Calculated properties

crystal; system; theory; remark; net Mo growth per cycle (100 °C) [atoms/nm²]; net Si growth per cycle (100 °C) [atoms/nm²]; net Mo growth per cycle (200 °C) [atoms/nm²]; net Si growth per cycle (200 °C) [atoms/nm²]; net Mo growth per cycle (300 °C) [atoms/nm²]; net Si growth per cycle (300 °C) [atoms/nm²]
MoI4-then-SiH3CH3 thermal ALD of MoSi2 on Mo/Si-terminated tetragonal MoSi2 (110); doses: 10 Pa for 2 s then 100 Pa for 10 s, with 5 s purges; a mean-field microkinetic model on RPBE//rev-vdW-DF2 (worse than guessing on published processes); "this model missed its lab check; growth from the precursor alone may be false; saturation is unsure, as dense layers rebuild the surface; no growth of MoSi2, with solid C favoured; that may be false, as this functional puts deposition too far uphill"; 0.00; 0.00; 0.00; 0.00; 0.026; 0.052